Computed values

At the revPBE level, PtFe3 (space group P4/mmm) (on the lattice of MnFe3) shows a magnetization M of 1.92 μB/atom. Experimentally, unstrained PtFe3 (Cu3Au (L1_2) type, ordered, Pm-3m) has a saturation moment per atom of 2.2 μB (extrapolated to 0 K, magnetization).
According to DFT-PBE, an isolated sheet of SnGeRhVTe6 (+2.4% biaxial strain in its plane) has a magnetization M of 0.20 μB/atom.
According to PBE+U, Gd3NiSn2 (space group No. 62) has a magnetization M of 3.71 μB/atom.
According to DFT-PBEsol, CoZnO2 (space group No. 115) has a magnetization M of 0.00 μB/atom.